Calculated properties

## Si0.61La0.23Al0.16O1.099N0.471 glass
r²SCAN results
remark: a learned potential made the glass
ΔE_f: -2.535 eV/atom

## amorphous Al50Sr37Si13 oxide
r²SCAN results
remark: a learned potential made the glass
ΔE_f: -3.178 eV/atom

## Sb25Ge14Se61 glass
r2SCAN+D3 results
remark: a learned potential made the glass
ΔE_f: -0.192 eV/atom

## 64.2Al2O3-19.3Ta2O5-16.5SiO2 glass (mol%)
r²SCAN results
remark: a learned potential made the glass
ΔE_f: -3.061 eV/atom

## Si0.63Mg0.37O1.397N0.155 glass
r²SCAN results
remark: a learned potential made the glass
ΔE_f: -2.716 eV/atom

## 37Al2O3-51.9SiO2-11.1La2O3 glass (mol%)
r²SCAN results
remark: a learned potential made the glass
ΔE_f: -3.152 eV/atom

## amorphous Sb23S60.8Te16.2
r2SCAN+D3 results
remark: a learned potential made the glass
ΔE_f: -0.0592 eV/atom